| Compound | Symmetry | Case | Theory | Remark | Result | measured |
|---|---|---|---|---|---|---|
| C4H12Br4CuN2 | C2/c | - | PBEsol+D3(BJ) | - | largest local spin magnetic moment μ_spin 0.420 μ_B | - |
| MnFe3PtCo | Pmm2, No. 25 | - | r2SCAN | - | DOS near E_F (about ±0.2 eV) 0.660 states/eV per atom; spin polarization near E_F -56.70 %; largest local spin magnetic moment μ_spin 3.558 μ_B | - |
| Mg2ZnHgSSe3 | Pm | - | optB88-vdW | - | electron band mass 0.11 m₀ | - |
| Ni3Si | Pm-3m | +1% biaxial strain in the (110) plane | GFN1-xTB (tight binding) | - | ΔE vs. the undeformed cell 1.058 meV/atom; mean in-plane stress σ_∥ (positive = tensile) 0.721 GPa | - |
| CaNi2Pd2Al6 | Amm2 | - | PBEsol | - | lowest optical phonon frequency at Γ (imaginary shown as negative) 104.5 1/cm | - |
| C26H12S8 | P-1, No. 2 | - | TM | doubtful | hole effective mass m_h* harmonically averaged over directions 1.258 m₀ | - |
| Tl2SnF2Cl4 | C2/m, No. 12 | (001) biaxial strain, ε = -2% | r²SCAN+rVV10 | - | unit-cell edge length a 8.833 angstrom; unit cell dimension b 9.653 angstrom; unit cell dimension c 6.664 angstrom; D_calc 5.502 g cm⁻³; mean NN distance 2.397 angstrom; shortest Tl–neighbor distance in the first coordination shell 2.928 angstrom | - |
| KMnVF6 | P312, No. 149 | (0001) biaxial strain, ε = -2% | HSE06 | - | largest local spin magnetic moment μ_spin 4.645 μ_B; ΔE vs. the undeformed cell 4.222 meV/atom; mean in-plane stress σ_∥ (positive = tensile) -1.915 GPa | - |
| Y4SnPTe2 | Cmmm, No. 65 | P2/m ordered phase, 62% dissimilar pairs | PBEsol | - | volume 26.6 Å3/atom | - |
| NiAg2Cu2Ir2 | P1 | Cm order with 46% unlike pairs | r²SCAN+rVV10 | doubtful: the average over energy may be far from the value at the Fermi level itself, and can even change the other way | DOS near E_F (about ±0.4 eV) 0.785 states/eV per atom | - |
| Fe5Si | P-62m, No. 189 | - | r2SCAN | - | DOS near E_F (about ±0.2 eV) 0.740 states/eV per atom; spin polarization near E_F -57.47 %; largest local spin magnetic moment μ_spin 2.660 μ_B | - |
| Fe2Ir | Cmcm, No. 63 | - | N12 | not the ground state | DOS near E_F (about ±0.2 eV) 1.314 states/eV per atom; largest local spin magnetic moment μ_spin 0.000 μ_B | - |
| MnNi6Zn | P-6m2, No. 187 | - | WC | doubtful: it includes the strain energy of another functional's geometry | formation energy from the elements -0.10 eV per atom | - |
| CuRhNi2Al2 | Amm2, No. 38 | - | MACE-MPA-0 (machine-learned potential) | - | volume 12.6 Å3/atom | - |
| Kr | Im-3m, No. 229 | at p = 1.5 GPa | TPSSh | - | calculated lowest direct band-gap energy E_dir 8.724 eV | Kr (solid, Fm-3m) at ambient pressure: band gap = 11.6 eV (single crystal) |
| Co4PdCu | P-6, No. 174 | using the Co4NiCu cell parameters | HSE06 | - | DOS near E_F (about ±0.2 eV) 0.368 states/eV per atom; spin polarization near E_F -42.62 %; largest local spin magnetic moment μ_spin 2.119 μ_B | - |